{"formula": "wurtzite GaN", "sg": "P63mc", "case": "Ga on N's site, net spin 0 μB at charge +4 and 1 μB at charge +3", "xc": "DD-r2SCAN", "remark": "one charge is never the lowest (negative U)", "offset ΔQ of the potential energy curve minima for charge states +4 and +3 [amu^½ Å]": 2.66, "maximum atomic displacement between charge states +4 and +3 [Å]": 0.18}
{"formula": "monoclinic HfO2", "case": "technetium substituting for hafnium, net spin 2 μB at charge -1 and 1 μB at charge -2", "xc": "HSE", "offset ΔQ of the potential energy curve minima for charge states -1 and -2 [amu^½ Å]": 1.74, "maximum atomic displacement between charge states -1 and -2 [Å]": 0.12}
{"formula": "4H-SiC", "sg": "P63mc", "case": "Mg on Si's site, on the quasi-cubic site of Si, net spin 3 μB at charge +1 and 2 μB at charge 0", "xc": "DD-r2SCAN", "offset ΔQ of the potential energy curve minima for charge states +1 and 0 [amu^½ Å]": 0.76, "maximum atomic displacement between charge states +1 and 0 [Å]": 0.05}
{"formula": "beta-silicon nitride", "sg": "P6₃/m", "case": "Os_Si, μ_tot(q = -2) = 0 μB, μ_tot(q = -3) = 1 μB", "xc": "HSE", "remark": "one charge is never the lowest (negative U); the spin is unsure", "offset ΔQ of the potential energy curve minima for charge states -2 and -3 [amu^½ Å]": 2.60, "maximum atomic displacement between charge states -2 and -3 [Å]": 0.36}
{"formula": "diamond cubic silicon", "sg": "Fd3̄m", "case": "Nbᵢ, μ_tot(q = 0) = 1 μB, μ_tot(q = -1) = 0 μB", "xc": "HSE", "offset ΔQ of the potential energy curve minima for charge states 0 and -1 [amu^½ Å]": 0.98, "maximum atomic displacement between charge states 0 and -1 [Å]": 0.06}
{"formula": "α-quartz SiO2", "sg": "P3221", "case": "P on Si's site, net spin 0 μB at charge +1 and 1 μB at charge 0", "xc": "DD-r2SCAN", "remark": "one charge is never the lowest (negative U)", "offset ΔQ of the potential energy curve minima for charge states +1 and 0 [amu^½ Å]": 4.87, "maximum atomic displacement between charge states +1 and 0 [Å]": 0.55}
{"formula": "InGaZnO4", "sg": "P2/m", "case": "S on O's site, with its cations ordered, on the O site with 2 Ga + 2 Zn neighbours at a mean 2.03 Å, net spin 1 μB at charge +1 and 0 μB at charge 0, in a metastable form at charge 0", "xc": "r²SCAN", "remark": "one charge is never the lowest (negative U)", "offset ΔQ of the potential energy curve minima for charge states +1 and 0 [amu^½ Å]": 1.74, "maximum atomic displacement between charge states +1 and 0 [Å]": 0.08}